First-principles data

Compound & Space group & Theory & Calculated least direct gap [eV] \\
\hline
Be$_{3}$As$_{2}$ & Ia$\bar{3}$ & DFT-HSE06 & 1.26 \\